Q: What does WC give for Cd$_2$MgAs$_2$ in P$\bar{3}$m1, #164?
A: The bulk modulus B$_0$ is 62 GPa.

Task: estimate the PBEsol result for Mo$_5$Ta$_3$ in P4/mmm, #123.
Answer: bulk modulus B$_0$ 256 GPa

Q: What does WC give for CdNaKTe$_2$ in I$\bar{4}$m2, #119?
A: The bulk modulus B$_0$ is 19 GPa.

Q: What does PBEsol give for In$_3$Ag$_2$LiO$_6$ in C2/m, #12?
A: The bulk modulus B$_0$ is 114 GPa.

Q: What does r2SCAN give for tantalum diarsenide (TaAs$_2$) in P$\bar{1}$, #2?
A: The bulk modulus B$_0$ is 144 GPa.

Q: What does optB88-vdW give for AuRuHf$_2$ in Fm$\bar{3}$m, #225?
A: The bulk modulus B$_0$ is 170 GPa.

Task: estimate the PET-OMAD-S (machine-learned potential) result for TiMoSi2 in Pmm2.
Answer: bulk modulus B$_0$ 172 GPa

Task: estimate the PET-MAD-S 1.6+D3(BJ) (machine-learned potential) result for ordered BiSeI$_{0.5}$Cl$_{0.5}$ in Cm, #8.
Answer: bulk modulus B$_0$ 18 GPa